DFT results

Q: What does r2SCAN meta-GGA give for Sc$_2$Zr$_3$N$_4$ [#12]?
A: The cell volume per atom is 13 Å³ per atom.